Calculated properties

When the ligand-exchange pathway from MoH₂Cl₃ + AlH₃ to MoH₃Cl₂ + AlH₂Cl in the gas phase is calculated with CCSD(T)//ωB97X-D3(BJ) (remark: not checked against measurements), the molar reaction enthalpy ΔrH at T = 298 K is -63.3 kJ mol⁻¹.
When the transition state of the gas-phase ligand exchange Cu(dmap)2 + Zn(C2H5)2 → Cu(C2H5)(dmap) + Zn(C2H5)(dmap) (doublet path; dmap: 1-dimethylamino-2-propoxide) is calculated with ωB97X-D3(BJ), the imaginary-mode wavenumber (magnitude) is 72 cm^-1, the Hirshfeld group charge Q of the atoms originating from the first reactant is 0.11 e and the net spin population (α − β) on the first reactant moiety is 0.89.
When polar orthorhombic (Pca21) ZrO2 with Ba on 6.25% of the cation sites and compensating vacancies on 3.12% of the O sites ((111) film at +2% biaxial strain, one quasi-random Zr30Ba2O62 cell, uniform polarization reversal with oxygen crossing the cation planes, through Pbcm) is calculated with HSE06 on r2SCAN+rVV10 geometries (remark: the polar phase is strongly distorted), the theoretical band-gap energy (at the transition state) is 4.85 eV.
We ran r2SCAN+rVV10//rev-vdW-DF2 on the reaction HCOOH* → CHOH* + O* on Ir(111) precovered with 2.9 CH2CHCH2 per nm² (1.03 nm² cell) (remark: the same calculation in rev-vdW-DF2 missed its lab check on clean surfaces' barriers) and found that its activation barrier relative to the adsorbed reactant is 0.94 eV, its reverse reaction barrier with respect to separately adsorbed products is 0.74 eV and its change in transition-state energy from the clean surface, with both energies relative to the gas is 0.10 eV.
When substitutional Mo on the Al site in AlN (aluminum nitride) (M_tot = 1 μ_B at q = +2, M_tot = 2 μ_B at q = +1) is calculated with DD-r2SCAN (remark: such values missed their lab check), the vertical emission energy for recombination of a conduction band electron with the defect in charge state +2 is 3.89 eV, the vertical optical ionization energy, electron to the conduction band, initial charge state +1 is 5.50 eV, the photon energy of vertical emission on hole capture at charge +1, if radiative is 1.15 eV and the optical ionization energy (vertical) for hole detrapping from charge +2 is 2.76 eV.
When SiH₂I₂(ads) → SiH₂I(ads) + I(ads) on Si-terminated NiSi₂(111), CH₂CHCH₂-precovered at 5.2 nm⁻² (supercell area of 1.15 nm²) is calculated with rev-vdW-DF2 (remark: not checked against measurements; the surface itself rearranges; the layer has a lower arrangement that the search missed; the search may have missed a lower arrangement of the layer), the energy of reaction with all species adsorbed separately is -0.27 eV.
We ran LAK on r2SCAN geometries on a Ga atom (bonded to 5 O; 3.54 Å from the defect) at an O vacancy (charge +2; the missing O was bonded to 1 In and 2 Ga; nearest metals Ga at 2.1 Å, In at 2.3 Å, Ga at 3.1 Å, Ga at 3.5 Å and In at 3.6 Å) in In-Ga-O in the amorphous phase (In:Ga at. ratio 1:5) (remark: such values missed their lab check; a learned potential made the glass) and found that its ⁷¹Ga QCC (C_Q) is 18.0 MHz.
When gaseous GeMe3(NSi2H6) (name: (disilylamino)trimethylgermane) is calculated with binary-encounter-Bethe (BEB) theory on G0W0 levels//ωB97X-D3(BJ) (remark: not checked against measurements), the total cross section for ionization by electron impact at 70 eV is 24.0 Å², the total cross section for ionization by electron impact at 100 eV is 22.8 Å², the total cross section for ionization by electron impact at 200 eV is 17.4 Å², the total cross section for ionization by electron impact at 500 eV is 9.87 Å² and the total cross section for ionization by electron impact at 1000 eV is 5.90 Å².
When C on N's site with added H near the interface of Al2O3 on GaN(0001) (interface 2 (Al₂O₃ on N-polar GaN(0001̄)), 6.1 Å into the GaN) is calculated with HSE (remark: one site in one model; not checked against measurements), the binding energy of H relative to a free H atom (positive if bound), charge state 0 before and after binding is 3.37 eV, the Eb vs. free H atom (EF = EV of GaN, positive when bound) is 3.24 eV, the H binding energy Eb (free-atom reference, positive if bound, EF at GaN midgap) is 2.56 eV and the Eb vs. free H atom (EF = Ec of GaN, > 0 if bound) is 0.95 eV.
When an ordered monolayer of the thiol C11H22S (R-SH → RS* + ½ H2, R = undec-10-enyl) on bare (110)-oriented NiAl surface is calculated with r2SCAN+rVV10 on rev-vdW-DF2 geometries (remark: this kind of calculation missed its lab check), the coverage Γ with the lowest energy per adsorbed molecule (3.46 or 4.33) is 3.46 molecules/nm².
When cleavage on the (0001) plane of PtCoO2 [R-3m] (delafossite structure, cut between atomic planes 2.00 Å apart, with O outermost on one side and Pt on the other) is calculated with r2SCAN+rVV10 on r2SCAN geometries (remark: not checked against measurements; r2SCAN probably overstates the clean faces' magnetism), the relaxed W_sep (1×1 cell, total for the two surfaces) is 5.12 J/m^2, the sum of the unrelaxed surface energies of the two cleavage faces (γ1 + γ2) is 5.46 J/m^2 and the critical stress σc for rigid cleavage, estimated at the r²SCAN peak-stress opening is 48.0 GPa.
When substitutional Pt in Ge (germanium) (at the measured lattice, charge -1, spin 1/2, about Cs symmetry, nucleus: Pt with 4 Ge at 2.37 to 2.39 Å, part of the defect and with the most spin) is calculated with HSE (remark: transition-metal guests' couplings missed their lab check; sensitive to the k-mesh; much of the isotropic part may be the PAW potential's error; rough, as it's sensitive to the k-mesh; the orbital term is left out, and may be large), the ¹⁹⁵Pt principal hyperfine coupling constant (smallest in magnitude) is 186 MHz, the platinum-195 hyperfine interaction principal value of second-largest magnitude is -344 MHz, the ¹⁹⁵Pt hyperfine A-tensor eigenvalue of greatest magnitude is -590 MHz and the ¹⁹⁵Pt isotropic hyperfine coupling, core-polarization part is -216 MHz.
We ran r2SCAN+rVV10//rev-vdW-DF2 on the surface reaction SiH₂N(CH₃)₂_ads → SiHN(CH₃)₂_ads + H_ads on tetragonal MoSi₂(110) terminated by both Mo and Si atoms (remark: not checked against measurements) and found that its energy of reaction with all species adsorbed separately is -0.08 eV.
We ran rev-vdW-DF2 on the band of the antisymmetric C-H stretch of CH3 bonded to N (the higher in wavenumber of 2 such; 2 modes per cell) at the reacting site before the step O-H* + O-SiMe2(NMe2)* → (O)2SiMe2* + HNMe2 (earlier: SiMe2(NMe2)2 binds at O-H and loses NMe2 as HNMe2) on hydroxylated α-Al2O3(0001), with 15.3 bridging OH per nm² (1.4 nm² cell) (remark: such values missed their lab check in r2SCAN+rVV10) and found that its harmonic vibrational frequency (intensity-weighted average) is 3026 cm^-1.
When the N_i-O_i defect pair in hexagonal Ru (ruthenium metal) [P6₃/mmc] (96-site supercell, N–O distance 4.14 Å, no shared host neighbors, N coordinated by 6 Ru and O by 4 Ru) is calculated with PBEsol on rescaled r2SCAN geometries (remark: not checked against measurements), the E_bind (> 0 attractive, < 0 repulsive) is 0.017 eV.
When a Hf atom (bonded to O and 11 C, and to O of the surface) of intact adsorbed Hf(MeCp)2Me(OMe) on monoclinic ZrO₂(1̄11) hydroxylated to 4.5 bridged OH groups/nm² (adsorbate coverage of 0.75 per nm²) is calculated with r2SCAN on r2SCAN+rVV10 geometries, the Bader atomic charge q(Hf) in the electronic ground state is 2.27 e, the Q_Bader of Hf (final state, incl. core-hole charge) is 2.15 e and the ΔN_Bader of the adsorbate (core-hole state minus ground state, overestimates charge transfer) is 0.18.
We ran r2SCAN+rVV10 on rescaled r2SCAN geometries on Ar at a vacancy trap on the N sublattice of hexagonal TaN (tantalum mononitride) [P6̄2m] (Ar surrounded by 5 Ta and 4 N, including the cost of creating the vacancy, relative to gas-phase Ar and pure elemental N) (remark: not checked against measurements) and found that its heat of solution without zero-point correction is 14.88 eV and its E_sol incl. r2SCAN ZPE is 14.94 eV.
When substitutional Os on the B site in hexagonal HfB₂ (hafnium diboride) [P6/mmm] is calculated with PBEsol on r2SCAN geometries (remark: not checked against measurements; may not be converged with the cell's size), the solution energy of Os relative to bulk Os and bulk B is 7.15 eV.
When an O atom (bonded to 1 Ga and 2 Zn; 2.88 Å from the defect) at an O vacancy (charge 0; the missing O was bonded to 1 Ga and 3 Zn; nearest metals Ga at 1.6 Å, Zn at 1.7 Å, Zn at 1.9 Å, Zn at 2.4 Å and Zn at 3.4 Å) in amorphous In-Ga-Zn-O (In:Ga:Zn = 2:1:3) is calculated with HSE06 on r2SCAN geometries (remark: such values missed their lab check; a learned potential made the glass), the ¹⁷O quadrupole coupling C_Q (eQV_zz/h) is 4.84 MHz.
When the aqueous hydrolysis of the silicon model compound SiH₂(SiH₃)-SiH₃ at the Si-Si bond (direct pathway with no adduct intermediate, in pure water, 2 extra water molecules treated explicitly) is calculated with DLPNO-CCSD(T)/CBS//B3LYP-D4 plus ωB97M-V/SMD solvation (remark: this method missed its lab check; the change with temperature is unreliable), the common logarithm of the transition-state theory (TST) rate per bond per second in pure water at 80 °C is -13.3 and the common logarithm of the transition-state theory (TST) rate per bond per second in pure water at 160 °C is -10.0.
We ran r2SCAN+rVV10 on HNMe2 adsorbed on bare Si(111), with adatoms and rest atoms (2×2) (not dissociated, surface concentration 0.65E14 cm-2) and found that its q_ads (Bader, net) is 0.02 e and its E_vac(after adsorption) − E_vac(before adsorption) is -1.34 eV.
We ran HSE06-D3(BJ)//r2SCAN+rVV10 with a ωB97M-V cluster correction on the reaction Ta-O-H* + SiH3(NiPr2) → Ta-O-SiH3* + HNiPr2 (next cycle's ligand exchange; following O-H* + TaCl5 → O-TaCl4* + HCl and then O-TaCl4* + H2O → O-TaCl3(OH)* + HCl and then O-TaCl3(OH)* + H2O → O-TaCl2(OH)2* + HCl and then O-TaCl2(OH)2* + H2O → O-TaCl(OH)3* + HCl and then O-TaCl(OH)3* + H2O → O-Ta(OH)4* + HCl; the grafted Ta is bonded to one O and one OH of the surface) on α-cristobalite SiO₂(101) slab with 4.9 single Si–OH groups per square nanometer of surface (cell area 1.63 nm²) (remark: r2SCAN+rVV10 missed its lab check on barriers; a barrierless path may exist; a higher saddle may lie on the way; the saddle covers only a later part of the step; the saddle covers only part of the step) and found that its reverse barrier from the adsorbed products is 0.45 eV.
When a neutral P atom on N's site in clean AlN(0001)-2×2 with Al adatoms (1.00 nm² cell) is calculated with r2SCAN+rVV10, the mean length of the P atom's bonds to the host (in the second atomic layer) is 2.32 Å and the mean length of the P atom's bonds to the host (in the sixth atomic layer) is 2.18 Å.
We ran PBEsol ΔSCF on HSE06 geometries on an Al atom (bonded to 1 H at 1.77 Å and 4 O at 1.81 to 1.87 Å; bonded to the added H; 5.3 Å into the amorphous Al2O3 from the other interface) at interstitial H (charge -1; 4.7 Å into the amorphous Al2O3 from the interface) in a stack of bilayer of a-HfO₂ on top of a-Al₂O₃ (remark: atoms' shifts narrowly missed their lab check; one small model of the interface; the frozen core made Al's shifts 12% off in test molecules) and found that its Al 2p CLS vs. the same atom with the defect absent is -0.31 eV, its Al 2p chemical shift due to initial-state effects, relative to the same atom in the defect-free system is -0.18 eV and its final-state (screening) contribution to the Al 2p binding energy shift relative to the same atom in the defect-free structure is -0.13 eV.